Calculated properties

r2SCAN with the RPA's correction predicts that rhombohedral Al8MgPd6 (R-3, rhombohedral) has an average E_f of a set of vacancies after RPA correction of 1.73 eV.